Calculated properties

Within r²SCAN, SrCoIrB2 [I-4m2, #119] is found to have a reflectance at 450 nm of 29 %, a reflectance at 550 nm of 41 %, a reflectance at 633 nm of 44 % and a reflectance at 650 nm of 44 %.
Within r²SCAN, In7Sn4Bi [C2/m, #12] is found to have a reflectance at 450 nm of 85 %, a reflectance at 550 nm of 83 %, a reflectance at 633 nm of 82 % and a reflectance at 650 nm of 81 %.